rev-vdW-DF2 gives Al(C₂H₅)F₂ on Al/Ru-terminated RuAl(110) a C-C bond length within the adsorbate of 1.53 Å, a C-H bond length within the adsorbate of 1.14 Å and a longest Al-F bond length within the adsorbate of 1.80 Å.